crystal	symmetry	functional	formation energy [eV per atom]
barium calcium niobium oxide (BaCaNb2O6)	Fm-3m	vdW-DF-cx	-3.1